Calculated properties

Calculations on Cl_Si at the (211) twin boundary in C11b WSi2 (one Si atom replaced by solute per 0.85 nm² of GB, 1.2 Å from the boundary plane) with r2SCAN (remark: not checked against measurements) yield a segregation energy from substitutional solution in the WSi2 bulk (negative when the solute is bound) of -1.65 eV.